Simulation summary

HSE run on Ti2PtPdGa2 (P-6m2), at a pressure of 12 GPa finished: frequency of the lowest Γ-point optical mode (negative values denote imaginary frequencies) = 60.49 1/cm